Computed values

the gas-phase ion-pair formation e⁻ + Si(OH)(OEt)3 → Si(OEt)3⁺ + OH⁻ + e⁻ was studied in r2SCAN-D4//ωB97X-D3(BJ) (remark: not checked against measurements), where its thermochemical threshold energy at 0 K equals 9.92 eV.